When Zn at the Σ11 (113)[1-10] symmetric tilt grain boundary in fcc Rh (one solute atom per 0.84 nm²) is calculated with DFT-r2SCAN (remark: not checked against measurements), the E(solute at its most stable site on either fracture surface) − E(solute on a substitutional site in bulk Rh) is -0.68 eV.

We ran transition-state theory on optB88-vdW//r2SCAN+rVV10 on Mo(CO)6 adsorbed on a full inhibitor layer of 3-hexyne (bound by hexyne → C6H9* + ½ H2; 3.4 per nm²), less one molecule per cell, on clean W(110) (lateral cell area: 1.48 nm²) (remark: not checked against measurements; the adsorbed molecule has taken so much charge that it has all but reacted; with estimated vibrations) and found that its molecular desorption activation energy from the local Arrhenius slope at 250 °C is 3.19 eV, its log10[k_des,mol (s⁻¹)] at 150 °C is -18.5, its log10[k_des,mol (s⁻¹)] at 250 °C is -11.2 and its log10[k_des,mol (s⁻¹)] at 350 °C is -6.3.

We ran PBEsol ΔSCF on r2SCAN geometries on an O atom (bonded to 3 Al at 1.78 to 1.97 Å and 1 Ru at 2.22 Å; 2.2 Å into the amorphous Al2O3 from the electrode's outer plane) in a stack of metal-insulator-metal structure with Ru(0001) electrodes and an amorphous Al₂O₃ dielectric (remark: atoms' shifts narrowly missed their lab check; one small model of the interface; the stack has a lower, rebuilt form; the oxide's binding energies are probably too high) and found that its O 1s core-level binding energy referenced to E_F and calibrated against one experimental peak is 531.21 eV.

We ran DFT-r2SCAN on wurtzite AlN co-doped with Mg (8.33% of cation sites) and Hf (8.33% of cation sites) ((0001)-oriented film at 0% biaxial strain, single Al₄₀Mg₄Hf₄N₄₈ special quasirandom structure, monodomain) (remark: not checked against measurements) and found that its e33 piezoelectric coefficient is 1.85 C/m2, its e31 piezoelectric coefficient is -0.64 C/m2, its e15 piezoelectric coefficient is -0.29 C/m2 and its clamped-film piezoelectric coefficient e31,f is -1.33 C/m2.

We ran rev-vdW-DF2 on atomic Cl adsorbed on TiN(111), with a full layer of O in the places of the next N (coverage 1.08 per nm²) (remark: an idealized termination; a bond of the surface opens) and found that its shortest Cl(adsorbate)-Ti(surface) bond length is 2.20 Å.

When D019 ZrNi3 [P63/mmc] (r2SCAN structure) is calculated with LAK + Boltzmann transport with a constant mean free path (remark: the same calculation in r2SCAN missed its lab check; a component's sign depends on the scattering that is assumed; so anisotropic that a polycrystal's value can lie far from the mean), the ordinary R_H at 295 K (H ∥ a, low-field limit, negative if electron-like) is -6.51 ×10⁻¹⁰ m³/C, the R_H (ordinary, B → 0, B ∥ c, T = 295 K, negative if electron-like) is 17.7 ×10⁻¹⁰ m³/C and the direction-averaged ordinary low-field Hall coefficient R_H at 295 K (negative for electrons) is 1.55 ×10⁻¹⁰ m³/C.

When interstitial H adjacent to interstitial H (Hᵢ–Hᵢ) in m-ZrO₂ (charge +1, spin 1/2, about C1 symmetry, nucleus: H with 1 O at 0.98 Å and 1 Zr at 2.39 Å, part of the defect, 2.39 Å from the atom with the most spin) is calculated with DFT-HSE06 (remark: this charge is never the stable one), the ¹H isotropic hyperfine coupling constant is 6.64 MHz, the axial component b of the ¹H hyperfine tensor (with A∥ = a + 2b) is 2.34 MHz, the spin density integrated over the atom's Voronoi cell is 0.011 electrons and the spin-up minus spin-down s occupation in the atom's PAW sphere is 0.002 electrons.

We ran HSE06 on r2SCAN geometries on an O atom (neighbours Ga at 1.87 Å (which has 4 O), Zn at 1.92 Å (3 O), Zn at 2.03 Å (4 O), In at 2.52 Å (6 O); 3.32 Å from the defect) at an O vacancy (charge +1; the missing O was bonded to 2 In and 2 Zn; nearest metals Zn at 1.7 Å, In at 2.3 Å, In at 2.8 Å, Zn at 3.1 Å and Ga at 3.1 Å) in amorphous multicomponent oxide with In, Ga and Zn cations in a mole ratio of 1:1:2 (remark: not checked against measurements; a learned potential made the glass; it may ionize in a larger cell; this form is never the stable one in HSE06) and found that its Fermi contact coupling A_iso of ¹⁷O is -107 MHz, its oxygen-17 principal hyperfine parameter A of smallest magnitude is -92.0 MHz, its ¹⁷O HFC tensor principal value of intermediate magnitude is -92.0 MHz and its oxygen-17 principal hyperfine parameter A of largest magnitude is -138 MHz.

We ran DFT-r2SCAN on the silicon impurity at a Σ13 (320)/[001] symmetric tilt grain boundary in face-centered cubic copper (number of solute atoms per unit GB area = 1.45 nm⁻²) (remark: this method missed its lab check) and found that its segregation energy at the most favorable segregation site, referenced to the lowest-energy bulk Cu site (negative means segregation is favorable) is -0.31 eV.

When TiO₂:Al (rutile, 2 Al_Ti + 1 V_O in 16 f.u.) (lowest arrangement found, (001) film at -2% biaxial strain, space group Fmm2) is calculated with DD-PBE0 on r2SCAN+rVV10 geometries (remark: not checked against measurements; the rutile cell can't hold a distortion that may lower it), the calculated E_g is 3.33 eV.

When the reaction SiH3CH3(g) + H* → SiH2CH3* + H2(g) (exchange with a surface group; the two bonds swap partners) at a surface Si atom on H-passivated Si(001)-2×1 (periodic cell with a 2.36 nm² cross section) is calculated with rev-vdW-DF2//r2SCAN+rVV10 (remark: not checked against measurements), the adsorption energy prior to reaction (negative values indicate binding) is -0.26 eV, the overall reaction energy ΔE (isolated reactants → isolated products) is -0.28 eV, the energy change on going from infinitely separated reactants to surface-bound products, before any desorb is -0.33 eV and the gaseous product desorption energy is 0.05 eV.

When the reaction O-H* + GaEt3 → O-GaEt2* + C2H6 (first ligand exchange) on (0001)-oriented α-Al₂O₃ with a hydroxylated surface, 15.3 bridge-bonded OH per nm² (1.37 nm² slab cell) is calculated with r2SCAN+rVV10, the ZPE correction to the activation barrier, relative to the adsorbed state is -0.05 eV, the ΔE_ZPE of the TS with respect to the separated reactants is -0.05 eV, the ZPE shift of the initial-state adsorption energy (before reaction) is 0.01 eV and the change in the reaction energy on including ZPE, for separated reactants going to separated products is 0.00 eV.

When an isolated system of one neutral helium atom and one neutral zirconium atom (state: lowest found, energy reference: free atoms) is calculated with scalar-relativistic CCSD(T) (remark: not checked against measurements), the interatomic potential at 2.2 Å is 0.412 eV and the interatomic potential at 2.4 Å is 0.346 eV.

We ran DFT-r2SCAN on O at an interstitial site in amorphous In-Zn oxide (In:Zn = 2:1 at. ratio) (site hosting a peroxo group at defect charge 0, each O bound to two In (2.17, 2.18 Å for one and 2.14, 2.26 Å for the other), Fermi level at the bottom of the conduction band, with respect to 1/2 O₂) (remark: a learned potential made the glass; not checked against measurements, and a related check on crystals missed; a single hole may be bound too weakly; one site in one model) and found that its energy of formation for charge state -1 is 0.33 eV.

When the reaction Ru(dmbd)(CO)3 → Ru(dmbd)(CO)2* + CO (Ru(dmbd)(CO)3 = tricarbonyl(2,3-dimethylbutadiene)ruthenium) on OH-terminated amorphous TiO₂ (4.1 OH nm⁻²) (1.46 nm² supercell, gas pressure 10 Pa) is calculated with transition-state theory on optB88-vdW//r2SCAN+rVV10 (remark: r2SCAN+rVV10 missed its lab check on sticking probabilities; one patch of a glass that a learned potential made; with estimated vibrations), the k_B T² d ln k/dT for the reaction from the adsorbed state at 250 °C is 1.70 eV, the log10 of the rate constant from the adsorbed state in s⁻¹ at 250 °C is -3.1, the log10 k_r (reverse reaction, k_r in s⁻¹) at 250 °C is 8.8 and the log10 of the reaction probability per surface collision at 250 °C is -11.2.

We ran DFT-HSE06 on tetragonal (P42/nmc) ZrO2 with Lu on 6.25% of the cation sites and Ta on 6.25% of the cation sites (stress-free, one quasi-random Zr28Lu2Ta2O64 cell) (remark: not checked against measurements) and found that its calculated E_g (counting any defect levels) is 5.57 eV.

We ran LAK on r2SCAN geometries on a Zn atom (bonded to 4 O; 2.81 Å from the defect) at interstitial H (charge +1; as a hydroxyl; nearest metals Ga at 2.4 Å, Ga at 2.5 Å, Zn at 2.8 Å, Zn at 2.9 Å and Zn at 3.3 Å) in a-Ga-Zn-O (cation ratio Ga:Zn = 2:1) (remark: such values missed their lab check; a learned potential made the glass; includes a lasting rearrangement of the glass) and found that its ⁶⁷Zn quadrupolar coupling constant C_Q is -39.3 MHz.

We ran HSE06-D3(BJ)//r2SCAN+rVV10 on the reaction NH2* + OctPO3H2 → C8H18O3P* + NH3 (OctPO3H2 = octylphosphonic acid) on amorphous Si3N4 with 4.3 NH2 and 4.3 NH per nm² (2.33 nm² cell) (remark: not checked against measurements; its edge-sharing tetrahedra may be unusually reactive; one patch of a glass that a learned potential made; other bonds change too; the slab has a lower form) and found that its ΔE, separated reactants → adsorbed products is -2.24 eV, its overall reaction energy, separated reactants to separated products is -1.36 eV and its by-product desorption energy is 0.88 eV.

We ran ωB97M-V/SMD//B3LYP-D4 on the fourth intermediate in the aqueous cleavage of the Si-N bond of Si(NH2)3-NH2 (a cluster model of silicon nitride) by water (helped by acetic acid) (3 further explicit waters, etchant at 1 mol/L, associative path; at this point: adduct) and found that its Wiberg bond order (WBO) of the silicon–nitrogen bond to the leaving group is 0.83, its IAO partial charge of the central Si is 1.74 e, its intrinsic atomic orbital (IAO) charge of the departing nitrogen is -1.04 e and its Si-O Wiberg bond order (new bond) is 0.70.

When the gas-phase DEA pathway of TaCl₃(NH₂) with TaCl₃⁻ as the ionic fragment and NH₂ as the neutral fragment is calculated with B2GP-PLYP-D3(BJ)//ωB97X-D3(BJ) (remark: not checked against measurements; a ground state's spin is unsure), the thermochemical onset at 0 K is 2.87 eV.

We ran r2SCAN+rVV10//rev-vdW-DF2 on adsorbed CCH₂CH₂CH(O)CHC on Ru(0001) (remark: the same calculation in rev-vdW-DF2 missed its lab check) and found that its ΔE_f (vs. CH₄(g), H₂O(g), H₂(g)) is 4.91 eV.

When the aq. reaction producing SiH₂F(SiH₃) + H₂ from HF + Si₂H₆ (in pure water, 1 M undissociated molecules, continuum solvation only) is calculated with DLPNO-CCSD(T)/CBS//B3LYP-D4 plus ωB97M-V/SMD solvation (remark: checked against only a few measurements; the continuum hydrates HF too weakly), the Δ_rG(25 °C) is -79.2 kJ mol⁻¹.

We ran r2SCAN+rVV10 on 5L-WS₂ (AbA BcB CaC AbA BcB) (registry given bottom first, anions in caps) (remark: not checked against measurements) and found that its atom-averaged electrostatic potential of layer 5 minus that of layer 4 (counting from the bottom) is -60.6 mV and its interlayer electron transfer from layer 4 up to layer 5 is 1.70 ×10¹² cm⁻².

We ran transition-state theory on ωB97M-V//r2SCAN+rVV10 on H2O adsorbed on a full inhibitor layer of 2,2,6,6-tetramethyl-3,5-heptanedione (enol) (bound by Hthd + OH* → C11H19O2* + H2O; 1.4 per nm²) on OH-terminated amorphous SiO₂ (4.1 OH nm⁻²) (1.45 nm² supercell, gas pressure 10 Pa) (remark: r2SCAN+rVV10 missed its lab check on layers' densities and losses; one patch of a glass that a learned potential made; the reference surface relaxed to a lower form; the slab has a lower form) and found that its log10(equilibrium coverage) of the molecularly adsorbed species at 250 °C, as a fraction of sites and with reactions neglected is -7.5.

We ran r2SCAN + SOC + Boltzmann transport with a constant mean free path on Lu₂Ni₁₂P₇ [P6̄, no. 174] (relaxed using the r2SCAN functional) (remark: the same calculation in r2SCAN missed its lab check; so anisotropic that a polycrystal's value can lie far from the mean) and found that its apparent carrier concentration from the magnitude of the mean Hall coefficient at 295 K is 1.67 ×10²² cm⁻³ and its Hall mobility μ_H at 295 K per nanometer of mean free path is 1.31 cm²/Vs.

When antipolar orthorhombic (Pbca) Hf0.5Zr0.5O2 with Yb on 12.5% of the cation sites and compensating vacancies on 3.12% of the O sites (stress-free, one quasi-random Hf14Zr14Yb4O62 cell) is calculated with r2SCAN+rVV10, the volume/cation is 33.92 Å3.

When a freestanding (101)-oriented monoclinic Hf₀.₅Zr₀.₅O₂ (P21/c) thin film with a thickness of 3 cation layers (bare, with alternating planes of hafnium and zirconium) is calculated with r2SCAN+rVV10 (remark: not checked against measurements; the film left that phase as it relaxed, and what it became depends on the search), the cation sublattice layer spacing L1–L2 (L1 at the face with the higher vacuum level E_vac) is 1.180 Å and the cation sublattice layer spacing L2–L3 (L1 at the face with the higher vacuum level E_vac) is 1.199 Å.

When monoclinic (P21/c) ZrO₂ with Sc on 3.12% of cation sites and F on 1.56% of anion sites (unstressed, disorder represented by a single Zr₃₁ScO₆₃F quasirandom cell) is calculated with DFT-r2SCAN (remark: not checked against measurements), the ε_∞ (mean) is 4.81.

We ran r2SCAN ΔSCF on r2SCAN+rVV10 geometries on a Ta atom (bonded to 5 N) of intact adsorbed Ta(NMe2)5 on bare CoSi2(111), ending in a Si-Co-Si trilayer (coverage 0.91 per nm²) (remark: its lab check passed, but had no case like this; its calibration, in a metal, may not carry over; at best metastable, as a reacted form is lower; less sure for a transition metal in a compound) and found that its Ta 4f7/2 core-level binding energy relative to E_F (calibrated against one experimental peak) is 24.89 eV.

When the elementary step AlH₃(N(CH₃)₃)* → AlH₂(N(CH₃)₃)* + H* over the Al/Ir-terminated IrAl(110) slab is calculated with harmonic transition-state theory on optB88-vdW//rev-vdW-DF2 (remark: the same calculation in rev-vdW-DF2 missed its lab check on barriers; a bond is so stretched that an adsorbate may be little more than its pieces; it probably has a faster way to split), the log10 of the reverse rate constant in s⁻¹ at 300 °C, per site at unit coverages is 10.0.

When a Ga atom (bonded to 4 O; 3.96 Å from the defect) at interstitial H (charge +1; as a hydroxyl; nearest metals In at 2.5 Å, In at 2.7 Å, In at 2.7 Å, In at 2.9 Å and In at 3.0 Å) in a-In-Ga-O (cation ratio In:Ga = 3:1) is calculated with DFT-r2SCAN (remark: such values missed their lab check; a learned potential made the glass; includes a lasting rearrangement of the glass), the ⁷¹Ga QCC (C_Q) is 31.0 MHz and the electric field gradient asymmetry parameter is 0.57.

When HfO₂:Gd (Pca2₁, 6.25% cation-site substitution, 1.56% of O sites vacant for charge balance) (zero stress, single Hf₃₀Gd₂O₆₃ SQS, single domain, axis 1 ∥ long axis, axis 3 ∥ P (fluorite reference)) is calculated with DFT (LDA) (remark: not checked against measurements), the e33 piezoelectric coefficient is -1.47 C/m2, the e31 piezoelectric coefficient is -1.08 C/m2, the e32 piezoelectric coefficient is -1.36 C/m2, the e15 piezoelectric coefficient is -0.12 C/m2 and the e24 piezoelectric coefficient is 0.68 C/m2.